{"compound": "hydrogen-free silicon oxycarbide glass with 9 atomic percent carbon (simulated as Si42C10O64)", "system": "one H2O molecule, at one supercell's bottleneck, with a closest H–O contact of 1.98 Å and its centre 2.4 Å from the nearest atom of the empty host", "method": "transition-state theory on r²SCAN+rVV10", "remark": "not checked against measurements; the glass is a bond-switching model; for the intact gas, which may also react with the glass; the gas only turns or shifts at the saddle; the top is approximate, as no saddle converged; uncertain by an order of magnitude or more; a real film may be far more permeable", "log10(P in mol/m/s/Pa) for the given cell, dilute-gas regime, 200 °C": -14.4, "log10(P in mol/m/s/Pa) for the given cell, dilute-gas regime, 400 °C": -14.5, "log10(P in mol/m/s/Pa) for the given cell, dilute-gas regime, 900 °C": -14.3}
{"compound": "α-Al2O3", "space_group": "R-3c", "system": "vacancy of Al, charge 0, spin 3/2, about C3 symmetry, nucleus: Al with 6 O at 1.84 to 1.99 Å, 1.87 Å from the atom with the most spin, mean of 3 alike", "method": "DD-PBE0 on HSE06 geometries", "remark": "the ground state is unsure", "quadrupole coupling constant C_Q(²⁷Al) [MHz]": -2.26, "Voronoi spin population of the atom [electrons]": -0.005}
{"compound": "the reaction cyclo[CH(SiI3)CHCHCHCH]* → (Cp)* + SiI3* on Si-terminated NbSi2(10-12)", "method": "optB88-vdW//rev-vdW-DF2", "remark": "the same calculation in rev-vdW-DF2 missed its lab check", "activation energy (E_a) relative to the adsorbed reactant state [eV]": 0.75, "apparent activation energy relative to the gas-phase reactant [eV]": -0.78}
{"compound": "single Sb atom on freestanding 1H-WSe2 monolayer with one Se vacancy in the top Se layer", "system": "deposited from above, final relaxed position, 80 atoms in the periodic sheet", "method": "HSE06+rVV10 on r²SCAN+rVV10 geometries", "highest occupied eigenvalue aligned to the electrostatic vacuum potential on the atom's side [eV]": -5.52, "bottom empty electronic level, measured from the vacuum level on the side where the atom sits [eV]": -5.07}
{"compound": "gas-phase reaction Si2H6 → SiH3SiH + H2", "method": "ωB97M-V//PBE0-D3(BJ)", "remark": "not checked against measurements", "enthalpy of reaction at 298 K [kJ mol⁻¹]": 231.3}
{"compound": "alpha-quartz germanium oxide", "space_group": "P3121, trigonal", "system": "O-site N (NO), global-minimum configuration found for each charge state", "method": "DD-r²SCAN", "remark": "not checked against measurements", "Ω_rel for q = -1 with E_F at the valence-band maximum [Å³]": 1.0, "relaxation volume for q = -1, E_F at the CBM [Å³]": -6.5, "gradient of formation energy against tensile biaxial strain, (001) plane, charge -1, p-type limit (E_F at VBM) [meV/%]": -6, "rate of change of the formation energy with uniaxial-stress tensile strain along [100], q = -1, Fermi energy at the valence band edge, lowest value over orientations [meV/%]": -7, "upper limit over orientations of the formation energy vs. tensile strain slope, uniaxial stress along [100], charge -1, Fermi energy at the valence band edge [meV/%]": 7}
{"compound": "Si (Fd-3m) with Ga on 1.85% of the Si sites (9.2×10²⁰ cm⁻³)", "system": "periodic array of neutral dopants, at the undoped r2SCAN lattice, no spin-orbit coupling", "method": "LAK on r²SCAN geometries", "remark": "not checked against measurements", "energy shift upon doping of the lowest component of the split valence band maximum [eV]": -0.586, "lowest-sublevel spectral weight of the split valence band edge E_v [%]": 11, "energy shift upon doping of the second-lowest component of the split valence band maximum [eV]": 0.184, "spectral weight of the second-lowest sublevel of the split valence band edge [%]": 88}
{"compound": "the gas-phase reaction SiMe3(NEt2) → SiHMe3 + EtN=CHMe", "method": "transition-state theory on r²SCAN-D4//PBE0-D3(BJ)", "remark": "not checked against measurements", "log10 of the first-order rate coefficient at the high-pressure limit, in s⁻¹, at 200 °C": -22.5, "log10 of the first-order rate coefficient at the high-pressure limit, in s⁻¹, at 300 °C": -16.3, "log10 of the first-order rate coefficient at the high-pressure limit, in s⁻¹, at 400 °C": -11.9}
{"compound": "am-In2O3", "system": "O atom (bonded to 3 In; 3.37 Å from the defect) at an O vacancy holding two H (charge +2; as one H on metal and a hydroxyl; the missing O was bonded to 4 In; nearest metals In at 2.0 Å, In at 2.3 Å, In at 2.4 Å, In at 3.0 Å and In at 3.7 Å)", "method": "r2SCAN", "remark": "not checked against measurements; a learned potential made the glass; without the cell's charged background, about 0.2 eV higher per unit of positive charge; with the core hole its sign may differ", "O 1s XPS binding energy shift (initial-state approximation) referenced to the mean of all O sites in the defect-free film [eV]": -0.01, "initial-state O 1s core-level binding energy shift relative to the same atom in the defect-free structure [eV]": 0.00}
{"compound": "the gas-phase reaction Ba(NEt2)2 → BaH(NEt2) + EtN=CHMe", "method": "ωB97M-V//PBE0-D3(BJ)", "remark": "not checked against measurements", "enthalpy of reaction at 298 K [kJ mol⁻¹]": 153.3, "reaction Gibbs free energy at 298 K and 1 bar [kJ mol⁻¹]": 97, "reaction Gibbs free energy at 500 K and 1 bar [kJ mol⁻¹]": 55, "reaction Gibbs free energy at 700 K and 1 bar [kJ mol⁻¹]": 13}
{"compound": "pair of neutral F and Te atoms in vacuum", "system": "lowest state found, referenced to the free atoms", "method": "scalar-relativistic Hartree-Fock", "remark": "not checked against measurements", "energy relative to the separated atoms at R = 1.8 Å [eV]": -1.460}
{"compound": "amorphous InGaZnO4", "system": "O atom (bonded to 2 In and 2 Zn; 2.97 Å from the defect) at an O vacancy holding two H (charge 0; as two H on metals; the missing O was bonded to 1 In, 1 Ga and 1 Zn; nearest metals Ga at 1.8 Å, Zn at 2.2 Å, In at 2.3 Å, Zn at 2.8 Å and Ga at 3.6 Å)", "method": "LAK on r²SCAN geometries", "remark": "such values missed their lab check; a learned potential made the glass; includes a lasting rearrangement of the glass", "oxygen-17 quadrupolar coupling C_Q [MHz]": -1.57}
{"compound": "clean TiC(100) surface with an adsorbed Ag_2 cluster", "system": "lowest-lying isomer found, unreacted with the support", "method": "r²SCAN+rVV10", "remark": "this method missed its lab check", "per-atom dissociation energy of the supported cluster into isolated adatoms [eV]": 0.25, "ΔE for detaching one adatom to infinite separation on the surface [eV]": 0.50, "excess energy per atom relative to the bulk metal [eV]": 1.10, "per-atom atomisation energy of the adsorbed cluster into gas-phase atoms, leaving the clean slab [eV]": 2.07}
{"compound": "amorphous phase of In-Ga-Zn-O with 3:1:1 cation stoichiometry", "system": "O atom (bonded to 3 In and 1 Ga; 3.03 Å from the defect) at interstitial H (charge -1; as H on metal; nearest metals In at 1.8 Å, Zn at 1.9 Å, Ga at 2.7 Å, In at 2.9 Å and In at 3.3 Å)", "method": "LAK on r²SCAN geometries", "remark": "such values missed their lab check; a learned potential made the glass; usually not the lowest form at this charge; the sign means little, as η is near 1", "oxygen-17 quadrupolar coupling C_Q [MHz]": -1.95}
{"compound": "bare Ir(111) facet", "system": "reaction WCl5 → WCl4* + Cl* (dissociative adsorption), in-plane supercell area 1.02 nm²", "method": "r²SCAN+rVV10", "remark": "not checked against measurements", "adsorption energy before reaction (negative if bound) [eV]": -3.77, "reaction energy relative to the separated reactants [eV]": -3.97}
{"compound": "bulk crystalline SrF2", "space_group": "Fm-3m", "system": "etch reaction SrF2(s) + 2 Hacac(g) → Sr(acac)2(g) + 2 HF(g)", "method": "ωB97M-V//r²SCAN+rVV10", "remark": "only r2SCAN+rVV10 has a lab check's verdict", "energy change of the overall reaction per etched atom [eV]": 3.47}
{"compound": "gas-phase reaction SiH3(NHEt) → SiH3(NH2) + C2H4", "method": "r²SCAN-D4//PBE0-D3(BJ)", "remark": "not checked against measurements", "ΔH^‡(298 K), single step [kJ mol⁻¹]": 282.6}
{"compound": "reaction of [Ag(H2O)5]⁺ with CN⁻ in water yielding dissolved [Ag(CN)(H2O)2] plus 3 H2O", "system": "ligand, in any protonation state: cyanide", "method": "ωB97M-V/SMD//B3LYP-D4 with no outer waters", "remark": "this method missed its lab check; the method's mean absolute error on like measurements is 8.1 log units; a structure keeps a stray imaginary mode", "log₁₀ K_bind (25 °C)": 17.9, "Δ_rG° at 25 °C [kJ mol⁻¹]": -102.0}
{"compound": "oxidative addition RhCl(PF3)2(g) + CH3CH2I(g) → Rh(C2H5)ClI(PF3)2(g)", "method": "ωB97M-V//ωB97X-D3(BJ)", "remark": "this method missed its lab check on activation energies; backside and radical paths weren't searched", "Δ‡H at 298 K (singlet PES, referenced to separated reactants) [kJ mol⁻¹]": 5.2}
{"compound": "pair of neutral Li and Zr atoms in vacuum", "system": "for the lowest-energy unrestricted determinant found", "method": "scalar-relativistic r²SCAN", "net number of unpaired electrons at 0.35 Å": 5, "net number of unpaired electrons at 0.4 Å": 1, "net number of unpaired electrons at 0.45 Å": 1, "net number of unpaired electrons at 0.5 Å": 1, "net number of unpaired electrons at 0.6 Å": 1, "net number of unpaired electrons at 0.7 Å": 1}
{"compound": "perovskite NaTaO3", "system": "(001) film at -2% biaxial strain, space group Pnma, pseudocubic axes a ≤ b", "method": "LDA", "remark": "the same calculation in r2SCAN+rVV10 missed its lab check; r2SCAN+rVV10 missed a lab check of how strain shifts anatase's soft mode; the soft mode is very sensitive to the pseudopotentials", "frequency of the soft mode polarized along a [cm-1]": 99, "soft-mode frequency along the b axis [cm-1]": 99, "c-axis soft-mode frequency [cm-1]": 53, "soft-mode share of the a-axis lattice permittivity": 0.27, "relative contribution of the soft mode to the lattice dielectric constant along b": 0.27, "relative contribution of the soft mode to the lattice dielectric constant along c": 0.81}
{"compound": "4H-carborundum", "system": "interstitial Pt (Pt_i), ground-state configuration along the migration path", "method": "PBEsol", "remark": "a rival form or path lies close; not checked against measurements", "Ω_rel for q = +2 with E_F at the valence-band maximum [Å³]": 23.2, "relaxation volume for q = +2, E_F at the CBM [Å³]": 23.5}
{"compound": "wurtzite AlN co-doped with Mg (16.7% of cation sites) and V (8.33% of cation sites)", "system": "stress-free, single Al36Mg8V4N48 special quasirandom structure, collective polarization reversal through the hexagonal-BN-like intermediate", "method": "r²SCAN+rVV10", "remark": "this method missed its lab check; real films switch at far lower fields", "theoretical intrinsic coercivity from the steepest slope of the polarization-reversal path, forward [MV/cm]": 22.9, "intrinsic coercive field from the maximum slope of the switching path, backward [MV/cm]": 21.9}
{"compound": "AlH2(N(CH3)2) on Mo(110)", "method": "rev-vdW-DF2", "ΔE_ZPE upon adsorption [eV]": 0.02, "net QTAIM charge on the adsorbate [e]": -0.25, "ΔΦ upon adsorption (1 adsorbate per 1.12 nm²) [eV]": -0.77, "top harmonic vibrational frequency of the adsorbed species [cm-1]": 2985}
{"compound": "Zn5Y", "space_group": "P6/mmm, hexagonal", "system": "structure optimized with r2SCAN", "method": "PBEsol", "ballistic-limit conductance per cross-sectional area, current crossing the (0001) plane [×10¹⁵ S/m²]": 0.521, "ballistic-limit conductance per cross-sectional area, current crossing the (10-10) plane [×10¹⁵ S/m²]": 0.493, "ballistic-limit conductance per cross-sectional area, current crossing the (11-20) plane [×10¹⁵ S/m²]": 0.512, "ballistic-limit conductance per cross-sectional area, current crossing the (10-11) plane [×10¹⁵ S/m²]": 0.560}
{"compound": "Rh", "space_group": "Fm-3m", "system": "jump of one solute Sn atom into a neighboring Rh vacancy, 2.69 Å jump with fractional vector 0, 0.5, 0.5", "method": "RPBE", "remark": "not checked against measurements", "forward hop barrier [eV]": 0.70}
{"compound": "N(CH3)2 transfer from adsorbed Al(N(CH3)2)2F to the Al-terminated RuAl(100) surface to leave adsorbed Al(N(CH3)2)F", "method": "harmonic transition-state theory on r²SCAN+rVV10//rev-vdW-DF2", "remark": "the same calculation in rev-vdW-DF2 missed its lab check on barriers", "log10 of the forward rate constant in s⁻¹ at 200 °C": -2.3, "log10 of the forward rate constant in s⁻¹ at 300 °C": 0.5, "log10 of the forward rate constant in s⁻¹ at 400 °C": 2.5, "log10 k_b (s⁻¹ per site, unit coverages) at 300 °C": 12.2, "reactive sticking coefficient at 300 °C (log10)": 0.0}
{"compound": "baddeleyite-type hafnium dioxide", "system": "Hf-site Ir (IrHf), total magnetization (μB): 0 for q = -1, 1 for q = -2", "method": "HISS", "remark": "one charge is never the lowest (negative U); this method missed its lab check", "ε(1-/2-) − E_v [eV]": 5.43, "E_c − ε(1-/2-) [eV]": 1.14}
{"compound": "the gas-phase dissociative electron attachment e⁻ + PGMEA → CH3CHOC(O)CH3⁻ + CH2OMe", "system": "parent molecule: 1-methoxy-2-propyl acetate", "method": "r²SCAN-D4//ωB97X-D3(BJ)", "remark": "not checked against measurements", "thermodynamic energy threshold E_thr at 0 K [eV]": 2.97}
{"compound": "W_4 on F-terminated TiN(111), F filling every site of the next N layer", "system": "lowest-lying isomer found, unreacted with the support", "method": "PBEsol", "remark": "the same calculation in r2SCAN+rVV10 missed its lab check; a larger cell may hold a lower, longer shape; rests on an intact structure that is metastable against reacting with the surface; a lower structure may have been missed; an idealized termination", "per-atom dissociation energy of the supported cluster into isolated adatoms [eV]": 4.45, "ΔE for detaching one adatom to infinite separation on the surface [eV]": 6.24, "excess energy per atom relative to the bulk metal [eV]": 4.62, "per-atom atomisation energy of the adsorbed cluster into gas-phase atoms, leaving the clean slab [eV]": 4.52, "fragmentation energy into adsorbed clusters of 2 and 2 atoms [eV]": 6.85}
{"compound": "PbAu2Ca2", "space_group": "P4/mbm, tetragonal", "system": "structure optimized with r2SCAN", "method": "r²SCAN + SOC", "ρ₀λ product along a (constant mean free path approximation) [×10⁻¹⁶ Ω m²]": 21.8, "ρ₀λ product along c (constant mean free path approximation) [×10⁻¹⁶ Ω m²]": 14.1, "ρλ product (constant mean free path, from the direction-averaged conductivity) [×10⁻¹⁶ Ω m²]": 18.4}
{"compound": "gas-phase reaction Mg(EtCp)2 + NH3 → Mg(EtCp)(NH2) + EtCpH", "method": "transition-state theory on PBE0-D3(BJ)", "remark": "not checked against measurements; the saddle lies below the separated products; the barrier from the reactants' complex may be much higher", "log10 of the reaction frequency per molecule (s⁻¹) in 100 Pa of co-reactant at 200 °C": -4.7, "log10 of the reaction frequency per molecule (s⁻¹) in 100 Pa of co-reactant at 300 °C": -3.4, "log10 of the reaction frequency per molecule (s⁻¹) in 100 Pa of co-reactant at 400 °C": -2.4}